Relaxed structures from a DFT study of these cases:
- a layer of atomic O on the stepped Ru(10-15) surface; 4.9 O atoms/nm²
- subsurface interstitial O under the stepped Ru(10-15) surface
- inward diffusion of O at the stepped Ru(10-15) surface
- outward diffusion of O at the stepped Ru(10-15) surface
- the transition state for diffusion of O into the stepped Ru(10-15) surface

They can include metastable forms, forms that only their symmetry keeps from distorting, and reference structures, such as a clean host or a free molecule. Many lattices were held, and may come from another functional. Learned potentials proposed many of the starting structures, and made any amorphous part.

A slab (5 O and 78 Ru atoms), relaxed in rev-vdW-DF2 with the first 21 atoms held:
83
Lattice="12.5576 0 0 -0.8766 8.0795 0 0 0 23.3" pbc="T T F"
Ru 1.042 0.113 5.5
Ru 0.75 2.806 5.5
Ru 0.458 5.499 5.5
Ru 6.737 2.093 5.634
Ru 6.444 4.787 5.634
Ru 6.152 7.48 5.634
Ru 11.262 1.222 6.303
Ru 10.97 3.915 6.303
Ru 10.678 6.608 6.303
Ru 4.691 0.509 6.437
Ru 4.399 3.202 6.437
Ru 4.107 5.895 6.437
Ru 8.925 2.331 7.106
Ru 8.632 5.024 7.106
Ru 8.34 7.717 7.106
Ru 2.354 1.618 7.24
Ru 2.061 4.311 7.24
Ru 1.769 7.004 7.24
Ru 6.879 0.746 7.909
Ru 6.587 3.439 7.909
Ru 6.295 6.133 7.909
Ru 0.295 0.034 7.945
Ru 0.006 2.725 7.946
Ru -0.288 5.414 7.943
Ru 4.537 1.854 8.662
Ru 4.245 4.546 8.66
Ru 3.953 7.24 8.661
Ru 10.519 1.143 8.78
Ru 10.227 3.835 8.778
Ru 9.936 6.529 8.793
Ru 2.495 0.27 9.497
Ru 2.199 2.966 9.505
Ru 1.917 5.661 9.502
Ru 8.193 2.254 9.61
Ru 7.905 4.941 9.618
Ru 7.611 7.639 9.615
Ru 0.142 1.383 10.23
Ru -0.15 4.065 10.233
Ru -0.445 6.764 10.206
Ru 6.137 0.671 10.444
Ru 5.852 3.346 10.435
Ru 5.554 6.048 10.437
Ru 10.381 2.49 11.092
Ru 10.096 5.183 11.092
Ru 9.802 7.872 11.085
Ru 3.789 1.775 11.23
Ru 3.503 4.474 11.246
Ru 3.221 7.161 11.247
Ru 8.334 0.914 11.891
Ru 8.035 3.581 11.906
Ru 7.76 6.288 11.892
Ru 1.76 0.191 12.034
Ru 1.454 2.892 12.05
Ru 1.159 5.567 12.025
Ru 6.021 2.018 12.704
Ru 5.736 4.713 12.702
Ru 5.445 7.387 12.698
Ru 11.979 1.293 12.79
Ru 11.69 3.998 12.793
Ru 11.415 6.689 12.793
Ru 3.887 0.347 13.537
Ru 3.557 3.205 13.525
Ru 9.638 2.403 13.644
Ru 9.319 5.1 13.645
Ru 3.335 5.828 13.557
Ru 9.052 7.787 13.615
Ru 1.025 6.92 14.202
Ru 1.588 1.507 14.259
Ru 1.329 4.263 14.279
Ru 7.042 6.183 14.348
Ru 7.691 0.801 14.373
O 4.792 1.897 14.404
Ru 7.388 3.524 14.403
Ru 11.781 2.645 15.012
Ru 11.47 5.421 14.994
Ru 11.225 7.943 14.997
Ru 5.069 4.742 15.171
Ru 4.831 7.266 15.209
O 0.476 1.336 15.924
O 0.164 4.207 15.911
Ru 5.95 1.806 16.003
O 5.196 3.487 16.519
O 6.203 0.136 16.796

A slab (5 O and 78 Ru atoms), relaxed in rev-vdW-DF2 with the first 21 atoms held:
83
Lattice="12.5576 0 0 -0.8766 8.0795 0 0 0 23.3" pbc="T T F"
Ru 1.042 0.113 5.5
Ru 0.75 2.806 5.5
Ru 0.458 5.499 5.5
Ru 6.737 2.093 5.634
Ru 6.444 4.787 5.634
Ru 6.152 7.48 5.634
Ru 11.262 1.222 6.303
Ru 10.97 3.915 6.303
Ru 10.678 6.608 6.303
Ru 4.691 0.509 6.437
Ru 4.399 3.202 6.437
Ru 4.107 5.895 6.437
Ru 8.925 2.331 7.106
Ru 8.632 5.024 7.106
Ru 8.34 7.717 7.106
Ru 2.354 1.618 7.24
Ru 2.061 4.311 7.24
Ru 1.769 7.004 7.24
Ru 6.879 0.746 7.909
Ru 6.587 3.439 7.909
Ru 6.295 6.133 7.909
Ru 0.297 0.033 7.944
Ru 0.005 2.725 7.946
Ru -0.287 5.412 7.943
Ru 4.539 1.858 8.662
Ru 4.247 4.545 8.664
Ru 3.953 7.241 8.66
Ru 10.519 1.143 8.778
Ru 10.229 3.836 8.779
Ru 9.936 6.532 8.791
Ru 2.495 0.266 9.497
Ru 2.201 2.962 9.506
Ru 1.917 5.652 9.503
Ru 8.192 2.252 9.609
Ru 7.902 4.946 9.608
Ru 7.612 7.644 9.618
Ru 0.142 1.382 10.227
Ru -0.149 4.064 10.235
Ru -0.443 6.764 10.206
Ru 6.131 0.68 10.443
Ru 5.854 3.353 10.447
Ru 5.555 6.058 10.434
Ru 10.379 2.486 11.091
Ru 10.09 5.188 11.087
Ru 9.805 7.881 11.089
Ru 3.792 1.772 11.228
Ru 3.503 4.457 11.249
Ru 3.22 7.148 11.245
Ru 8.323 0.919 11.899
Ru 8.051 3.59 11.886
Ru 7.764 6.29 11.884
Ru 1.753 0.191 12.027
Ru 1.157 5.561 12.023
Ru 1.461 2.887 12.054
Ru 6.026 2.024 12.722
Ru 5.737 4.717 12.697
Ru 5.439 7.401 12.712
Ru 11.982 1.3 12.786
Ru 11.682 4 12.797
Ru 11.414 6.686 12.793
Ru 3.883 0.32 13.509
Ru 3.323 5.777 13.547
Ru 9.631 2.409 13.645
Ru 3.564 3.181 13.551
Ru 9.349 5.119 13.611
Ru 9.039 7.794 13.634
Ru 1.026 6.918 14.198
Ru 1.585 1.499 14.256
Ru 1.328 4.258 14.282
Ru 7.043 6.277 14.335
Ru 7.687 0.81 14.393
O 4.775 1.857 14.435
Ru 7.389 3.602 14.425
Ru 11.78 2.636 15.015
Ru 11.48 5.426 15.002
Ru 11.22 7.94 14.995
Ru 5.143 4.669 15.18
Ru 4.78 7.155 15.189
O 0.477 1.326 15.927
O 0.164 4.194 15.911
Ru 6.004 2.007 15.967
O 6.573 3.807 16.336
O 5.402 0.292 16.563

A slab (5 O and 78 Ru atoms), relaxed in rev-vdW-DF2 with the first 21 atoms held:
83
Lattice="12.5576 0 0 -0.8766 8.0795 0 0 0 23.3" pbc="T T F"
Ru 1.042 0.113 5.5
Ru 0.75 2.806 5.5
Ru 0.458 5.499 5.5
Ru 6.737 2.093 5.634
Ru 6.444 4.787 5.634
Ru 6.152 7.48 5.634
Ru 11.262 1.222 6.303
Ru 10.97 3.915 6.303
Ru 10.678 6.608 6.303
Ru 4.691 0.509 6.437
Ru 4.399 3.202 6.437
Ru 4.107 5.895 6.437
Ru 8.925 2.331 7.106
Ru 8.632 5.024 7.106
Ru 8.34 7.717 7.106
Ru 2.354 1.618 7.24
Ru 2.061 4.311 7.24
Ru 1.769 7.004 7.24
Ru 6.879 0.746 7.909
Ru 6.587 3.439 7.909
Ru 6.295 6.133 7.909
Ru 0.296 0.034 7.947
Ru 0.006 2.721 7.948
Ru -0.288 5.412 7.946
Ru 4.535 1.858 8.666
Ru 4.247 4.545 8.667
Ru 3.95 7.24 8.662
Ru 10.524 1.143 8.78
Ru 10.23 3.835 8.781
Ru 9.938 6.531 8.791
Ru 2.5 0.271 9.503
Ru 2.207 2.963 9.51
Ru 1.909 5.655 9.49
Ru 8.194 2.253 9.611
Ru 7.902 4.944 9.605
Ru 7.612 7.64 9.612
Ru 0.149 1.379 10.243
Ru -0.147 4.065 10.229
Ru -0.442 6.761 10.205
Ru 6.126 0.665 10.423
Ru 5.854 3.352 10.447
Ru 5.556 6.058 10.436
Ru 10.378 2.485 11.087
Ru 10.088 5.185 11.088
Ru 9.804 7.878 11.082
Ru 3.502 4.472 11.242
Ru 3.219 7.143 11.234
Ru 3.802 1.777 11.256
Ru 8.33 0.912 11.888
Ru 8.06 3.599 11.868
Ru 7.765 6.285 11.884
Ru 1.752 0.187 12.028
Ru 1.165 5.564 12.017
Ru 1.456 2.89 12.05
Ru 6.026 2.012 12.715
Ru 5.721 4.701 12.684
Ru 5.418 7.408 12.706
Ru 11.964 1.298 12.799
Ru 11.69 3.994 12.791
Ru 11.414 6.69 12.788
Ru 3.904 0.417 13.546
Ru 3.329 5.807 13.547
Ru 9.642 2.413 13.643
Ru 3.618 3.105 13.6
Ru 9.343 5.108 13.618
Ru 9.043 7.788 13.632
Ru 1.016 6.893 14.2
Ru 7.66 0.79 14.345
Ru 1.6 1.497 14.273
Ru 1.325 4.282 14.279
Ru 7.047 6.253 14.329
Ru 7.32 3.527 14.396
Ru 11.781 2.645 15.019
Ru 11.49 5.419 14.989
Ru 11.215 7.944 14.999
O 3.516 1.715 15.142
Ru 5.149 4.657 15.154
Ru 4.82 7.215 15.194
Ru 5.508 2.011 15.364
O 0.442 1.325 15.934
O 0.174 4.198 15.917
O 6.438 3.536 16.247
O 5.478 0.385 16.504

A slab (5 O and 78 Ru atoms), relaxed in rev-vdW-DF2 with the first 21 atoms held:
83
Lattice="12.5576 0 0 -0.8766 8.0795 0 0 0 23.3" pbc="T T F"
Ru 1.042 0.113 5.5
Ru 0.75 2.806 5.5
Ru 0.458 5.499 5.5
Ru 6.737 2.093 5.634
Ru 6.444 4.787 5.634
Ru 6.152 7.48 5.634
Ru 11.262 1.222 6.303
Ru 10.97 3.915 6.303
Ru 10.678 6.608 6.303
Ru 4.691 0.509 6.437
Ru 4.399 3.202 6.437
Ru 4.107 5.895 6.437
Ru 8.925 2.331 7.106
Ru 8.632 5.024 7.106
Ru 8.34 7.717 7.106
Ru 2.354 1.618 7.24
Ru 2.061 4.311 7.24
Ru 1.769 7.004 7.24
Ru 6.879 0.746 7.909
Ru 6.587 3.439 7.909
Ru 6.295 6.133 7.909
Ru 0.296 0.034 7.945
Ru 0.005 2.725 7.946
Ru -0.287 5.413 7.944
Ru 4.537 1.857 8.662
Ru 4.246 4.546 8.662
Ru 3.952 7.241 8.658
Ru 10.519 1.143 8.779
Ru 10.228 3.836 8.779
Ru 9.936 6.531 8.793
Ru 2.496 0.267 9.498
Ru 2.2 2.963 9.504
Ru 1.917 5.653 9.502
Ru 8.194 2.251 9.61
Ru 7.903 4.944 9.615
Ru 7.613 7.642 9.618
Ru 0.143 1.383 10.228
Ru -0.149 4.065 10.234
Ru -0.443 6.764 10.206
Ru 6.137 0.678 10.436
Ru 5.85 3.352 10.444
Ru 5.553 6.055 10.436
Ru 10.382 2.488 11.092
Ru 10.093 5.189 11.086
Ru 9.805 7.879 11.091
Ru 3.79 1.772 11.23
Ru 3.506 4.465 11.248
Ru 3.221 7.151 11.247
Ru 8.324 0.919 11.906
Ru 8.046 3.588 11.89
Ru 7.759 6.295 11.892
Ru 1.754 0.19 12.03
Ru 1.16 5.566 12.024
Ru 1.462 2.89 12.056
Ru 6.021 2.016 12.706
Ru 5.733 4.725 12.701
Ru 5.449 7.4 12.7
Ru 11.987 1.3 12.787
Ru 11.685 4.004 12.795
Ru 11.414 6.69 12.792
Ru 3.886 0.337 13.513
Ru 3.567 3.195 13.547
Ru 9.639 2.414 13.645
Ru 9.336 5.107 13.619
Ru 3.338 5.792 13.559
Ru 9.036 7.791 13.638
Ru 1.019 6.921 14.204
Ru 1.592 1.501 14.259
Ru 1.333 4.265 14.279
Ru 7.036 6.248 14.349
Ru 7.686 0.834 14.404
O 4.794 1.881 14.41
Ru 7.394 3.559 14.373
Ru 11.782 2.643 15.011
Ru 11.476 5.426 14.999
Ru 11.221 7.945 14.993
Ru 5.108 4.729 15.212
Ru 4.8 7.241 15.17
O 0.477 1.333 15.925
O 0.165 4.203 15.909
Ru 5.909 2.22 16.006
O 5.533 0.416 16.518
O 5.762 3.9 16.804

A slab (5 O and 78 Ru atoms), relaxed in rev-vdW-DF2 with the first 21 atoms held:
83
Lattice="12.5576 0 0 -0.8766 8.0795 0 0 0 23.3" pbc="T T F"
Ru 1.042 0.113 5.5
Ru 0.75 2.806 5.5
Ru 0.458 5.499 5.5
Ru 6.737 2.093 5.634
Ru 6.444 4.787 5.634
Ru 6.152 7.48 5.634
Ru 11.262 1.222 6.303
Ru 10.97 3.915 6.303
Ru 10.678 6.608 6.303
Ru 4.691 0.509 6.437
Ru 4.399 3.202 6.437
Ru 4.107 5.895 6.437
Ru 8.925 2.331 7.106
Ru 8.632 5.024 7.106
Ru 8.34 7.717 7.106
Ru 2.354 1.618 7.24
Ru 2.061 4.311 7.24
Ru 1.769 7.004 7.24
Ru 6.879 0.746 7.909
Ru 6.587 3.439 7.909
Ru 6.295 6.133 7.909
Ru 0.295 0.036 7.947
Ru 0.007 2.722 7.95
Ru -0.289 5.413 7.947
Ru 4.535 1.856 8.666
Ru 4.243 4.546 8.663
Ru 3.95 7.241 8.664
Ru 10.522 1.144 8.781
Ru 10.228 3.836 8.781
Ru 9.939 6.53 8.792
Ru 2.501 0.27 9.503
Ru 2.205 2.963 9.508
Ru 1.906 5.655 9.49
Ru 8.193 2.253 9.614
Ru 7.902 4.944 9.614
Ru 7.609 7.639 9.612
Ru 0.146 1.379 10.243
Ru -0.149 4.067 10.227
Ru -0.442 6.761 10.202
Ru 6.124 0.669 10.428
Ru 5.839 3.353 10.428
Ru 5.549 6.051 10.439
Ru 10.375 2.491 11.081
Ru 10.089 5.183 11.085
Ru 9.797 7.876 11.077
Ru 3.804 1.777 11.248
Ru 3.499 4.474 11.234
Ru 3.216 7.148 11.237
Ru 8.332 0.909 11.888
Ru 8.044 3.594 11.887
Ru 7.752 6.29 11.89
Ru 1.754 0.188 12.031
Ru 1.453 2.89 12.049
Ru 1.167 5.567 12.024
Ru 6.017 2.015 12.743
Ru 5.715 4.708 12.691
Ru 5.426 7.399 12.689
Ru 11.955 1.295 12.786
Ru 11.692 3.996 12.786
Ru 11.417 6.696 12.782
Ru 3.916 0.455 13.571
Ru 9.65 2.412 13.648
Ru 3.607 3.092 13.583
Ru 9.338 5.112 13.623
Ru 3.344 5.803 13.575
Ru 9.055 7.784 13.614
Ru 1.019 6.895 14.204
Ru 7.651 0.83 14.349
Ru 1.587 1.497 14.281
Ru 7.357 3.524 14.347
Ru 1.313 4.278 14.277
Ru 7.033 6.212 14.347
Ru 11.782 2.646 15.017
Ru 11.486 5.423 14.984
Ru 11.217 7.952 14.995
O 3.46 1.733 15.137
Ru 5.098 4.721 15.183
Ru 4.82 7.253 15.181
Ru 5.549 1.964 15.368
O 0.43 1.331 15.95
O 0.166 4.206 15.921
O 5.552 0.387 16.54
O 5.227 3.503 16.542
